Computed values

ordered NiGe0.25Si0.75 in Cmc2_1, orthorhombic
functional: DFT (r2SCAN)
density of states within about 0.4 eV of the Fermi level: 0.275 states/eV per atom

NiCo8MoTa2 in P3m1, trigonal, V_{Ta}^0 (next to 10 Co, 3 Ni and 3 Ta), 36-atom host supercell
functional: r2SCAN+rVV10
density of states within about 0.4 eV of the Fermi level: 1.038 states/eV per atom
spin polarisation near the Fermi level: -28.48 %
net spin moment of the cell: 41.02 μB
largest spin moment on one atom: 2.081 μB

ordered Sn0.5Ge0.25Si0.25 in P6_3mc, hexagonal, In_{Sn} (next to 1 Ge and 3 Sn), sublattice concentration 1/16
functional: BLYP
remark: doubtful
density of states within about 0.4 eV of the Fermi level: 0.188 states/eV per atom

Al5AsTeSe3 in Imm2
functional: r2SCAN-L
density of states within about 0.4 eV of the Fermi level: 0.342 states/eV per atom